We ran hybrid DFT (HSE06) on HgNa$_{2}$S$_{2}$SnTe$_{2}$ (Fmm2, No. 42) (+0.5% uniaxial strain along [001]) and found that its a is 8.356 angstrom, its b-axis lattice constant is 8.967 angstrom, its lattice parameter c is 13.89 angstrom, its D$_{calc}$ is 4.367 g/cm^3, its mean distance to the closest neighbouring atom is 2.612 angstrom and its min. Na–1NN distance is 2.737 angstrom.

We ran DFT (r2SCAN) on MgZnO2 (Cm) (+0.8% biaxial strain in the (001) plane) and found that its a is 11.84 angstrom, its b-axis lattice constant is 3.290 angstrom, its lattice parameter c is 7.563 angstrom, its D$_{calc}$ is 4.242 g/cm^3, its mean distance to the closest neighbouring atom is 1.971 angstrom and its min. Zn–1NN distance is 1.972 angstrom.

We ran DFT (r2SCAN) on the Ti-Ni compound Ti$_{2}$Ni$_{3}$ (Cmcm, No. 63) (+1% uniaxial strain along [100]) and found that its a is 13.40 angstrom, its b-axis lattice constant is 4.406 angstrom, its lattice parameter c is 4.298 angstrom, its D$_{calc}$ is 7.115 g/cm^3, its mean distance to the closest neighbouring atom is 2.450 angstrom and its min. Ni–1NN distance is 2.423 angstrom.

When the Nb-W compound NbW$_{8}$ (I4/mmm, No. 139) is calculated with DFT (r2SCAN), the a is 9.557 angstrom, the lattice parameter c is 3.183 angstrom, the D$_{calc}$ is 17.86 g/cm^3, the mean distance to the closest neighbouring atom is 2.739 angstrom, the min. W–1NN distance is 2.718 angstrom and the longest W bond length in the first coordination shell is 2.778 angstrom.

When SbGaSeTe2 (R3m) (at 4 GPa) is calculated with r²SCAN+D3(BJ), the a is 3.972 angstrom, the lattice parameter c is 28.05 angstrom, the D$_{calc}$ is 6.832 g/cm^3, the mean distance to the closest neighbouring atom is 2.795 angstrom, the min. Sb–1NN distance is 2.909 angstrom and the longest Sb bond length in the first coordination shell is 2.930 angstrom.

Experimentally, Ca3Ti2O7 (Cmc21) has a density of 3.75 g/cm³ (annealed at 1200 C). We ran DFT (PBEsol) on Ca3Ti2O7 (Imm2) and found that its a is 3.831 angstrom, its b-axis lattice constant is 19.29 angstrom, its lattice parameter c is 3.894 angstrom, its D$_{calc}$ is 3.786 g/cm^3 and its mean distance to the closest neighbouring atom is 1.990 angstrom.

We ran DFT (r2SCAN) on the Cr-W compound Cr$_{2}$W$_{5}$ (C2/m, No. 12) (-2.4% biaxial strain in the (010) plane) and found that its a is 9.513 angstrom, its b-axis lattice constant is 3.152 angstrom, its lattice parameter c is 6.750 angstrom, its D$_{calc}$ is 16.97 g/cm^3, its mean distance to the closest neighbouring atom is 2.624 angstrom and its min. W–1NN distance is 2.612 angstrom.

When Hf$_{3}$SSe$_{3}$Te$_{2}$ (Cm, No. 8) (-0.75% uniaxial strain along [010]) is calculated with r²SCAN+rVV10, the a is 14.40 angstrom, the b-axis lattice constant is 3.778 angstrom, the lattice parameter c is 9.300 angstrom, the D$_{calc}$ is 7.302 g/cm^3, the mean distance to the closest neighbouring atom is 2.661 angstrom and the min. S–1NN distance is 2.527 angstrom.

We ran DFT (r2SCAN) on titanium ruthenium molybdenum nitride (TiRu$_{2}$MoN$_{4}$) (P-3m1, No. 164) (at 3 GPa) and found that its a is 2.877 angstrom, its lattice parameter c is 11.01 angstrom, its D$_{calc}$ is 8.460 g/cm^3, its mean distance to the closest neighbouring atom is 2.114 angstrom, its min. Mo–1NN distance is 2.145 angstrom and its longest Mo bond length in the first coordination shell is 2.145 angstrom.

When niobium hafnium oxide (Nb$_{3}$HfO$_{8}$) (Pmmm, No. 47) is calculated with DFT (r2SCAN), the a is 3.020 angstrom, the b-axis lattice constant is 6.865 angstrom, the lattice parameter c is 6.941 angstrom, the D$_{calc}$ is 6.752 g/cm^3, the mean distance to the closest neighbouring atom is 2.031 angstrom and the min. Hf–1NN distance is 2.054 angstrom.

When the Au-Cu-Hg compound Au$_{4}$Cu$_{3}$Hg (I4/mmm, No. 139) is calculated with DFT (PBEsol) (remark: doubtful), the a is 3.985 angstrom.

We ran DFT (r2SCAN) on the Ni-Ag-Cu-Sn compound Ni$_{7}$AgCuSn$_{3}$ (Imm2, No. 44) and found that its a is 4.192 angstrom, its b-axis lattice constant is 4.196 angstrom, its lattice parameter c is 18.21 angstrom, its D$_{calc}$ is 9.727 g/cm^3 and its mean distance to the closest neighbouring atom is 2.546 angstrom.